DFT results

Task: estimate the HSE06 ΔSCF on r2SCAN+rVV10 geometries result for a surface Al atom (bonded to 4 O, and to O of the adsorbate; 1.6 Å below the adsorbate-free surface's top heavy atom) beside intact adsorbed Hf(OMe)4 on amorphous Al2O3 with 7.2 OH per nm² (coverage 0.90 per nm²) (remark: its lab check passed, but had no case like this; one small patch, and a learned potential made the glass; the surface is metastable, as it has a lower form; partly dissociated, with a bond stretched by over 18%; a bond of the surface opens).
Answer: Al 2p3/2 CLS relative to the substrate component 0.42 eV